With DFT (LDA), we obtain for RbCN in Pmmn a volume of 23.6 Å^3/atom.